DFT results

Au3InSnBi (space group R3) by LDA (remark: doubtful: it includes the strain energy of another functional's geometry) → formation energy -0.06 eV/atom
cubic PtKF3 (space group Pm-3m) by rSCAN → density of states within about 0.2 eV of the Fermi level 0.260 states/eV per atom
Nb4Co3 (space group P6/mmm) by PET-OMat-S (machine-learned potential) → lowest optical phonon at the zone centre (negative if imaginary) 100.1 cm⁻¹
monoclinic C4HClN2S2 (space group P2_1/c), at 0.5 GPa by HSE06+D3(BJ) → lowest optical phonon at the zone centre (negative if imaginary) 28.19 cm⁻¹
hexagonal cadmium(II) selenide by PBEsol → calculated band gap 0.54 eV [lab value: band gap 1.8 eV (0 K)]
tetragonal GeSiO4 (space group P-42_1m) by r2SCAN → volume 8.5 Å³/atom
WTiSi2C4 (space group P3m1), P3m1 order with 30% unlike pairs by HSE06 (remark: doubtful: it includes the strain energy of another functional's geometry) → energy relative to the P3m1 order with 20% unlike pairs 48.59 meV/atom
SrRh4P3 (space group P4/mmm), +1.2% shear strain between [110] and [001] by r2SCAN → mean distance to the nearest neighbour 2.438 Å, shortest distance from P to its first shell of neighbours 2.314 Å, longest distance from P to its first shell of neighbours 2.422 Å
rhombohedral Cu3SrBa2As3 (space group R32), R32 order with 42% unlike pairs by optB88-vdW → density of states within about 0.4 eV of the Fermi level 0.280 states/eV per atom
hexagonal Fe3ScB2 (space group P6/mmm) by PBEsol → magnetic moment 0.51 μB/atom
cubic VKN2 (space group Fd-3m) by PBEsol → electron effective mass 0.20 m_e
rhombohedral InNa3Cl6 (space group R3) by HSE06 → electron effective mass 0.62 m_e
monoclinic TiSnZr2Te8 (space group C2/m), +3% biaxial strain in the (001) plane by rev-vdW-DF2 → density of states within about 0.4 eV of the Fermi level 0.494 states/eV per atom, mean in-plane stress, positive in tension 1.803 GPa
alpha-oxygen, +1% uniaxial strain along [010] by HISS → largest spin moment on one atom 0.661 μB
rhombohedral BiBa2SbO6 (space group R-3), +1% biaxial strain in the (0001) plane, other dimensions held by PBEsol → calculated smallest direct gap 2.616 eV
tetragonal Pd2FeMn (space group I4/mmm) by SevenNet-l3i5 (machine-learned potential) (remark: not the ground state) → lowest optical phonon at the zone centre (negative if imaginary) 94.46 cm⁻¹
Ir2Pt3 (space group R-3m) by PET-OMat-S (machine-learned potential) (remark: without LO-TO splitting) → highest zone-center phonon 196 cm-1
TiMoTaO6 (space group P-31c) by r2SCAN → lattice constant a 5.130 Å, lattice constant c 8.902 Å, density 6.888 g/cm³, mean distance to the nearest neighbour 1.991 Å
cubic Ni3Sb (space group Pm-3m) by revTPSS → formation energy -0.22 eV/atom [lab value: Ni3Sb (δ, Pmmn): formation enthalpy -75.3 kJ/mol, or -0.195 eV/atom]
Mn3WO6 (space group R-3) by PBEsol (remark: not the ground state) → onset of strong absorption (10 per μm) 0.943 eV, refractive index at 589 nm 1.788, refractive index at 193 nm 2.041
tetragonal Bi2Ca2KCs (space group P4mm) by r2SCAN → electron effective mass 0.19 m_e
tetragonal Zn4AuAgNi6 (space group I4/mmm), on the lattice of Pd6AgAuZn4 by r2SCAN → density of states within about 0.4 eV of the Fermi level 0.757 states/eV per atom
trigonal InBPSb (space group P3m1), -2.4% uniaxial strain along [1-100] by r2SCAN → lattice constant a 3.839 Å, lattice constant c 6.643 Å, density 5.368 g/cm³, mean distance to the nearest neighbour 2.194 Å, shortest distance from Sb to its first shell of neighbours 2.339 Å, longest distance from Sb to its first shell of neighbours 2.374 Å
Ti3VAl2N2 (space group P-3m1), P-3m1 order with 17% unlike pairs by TASK → density of states within about 0.4 eV of the Fermi level 0.453 states/eV per atom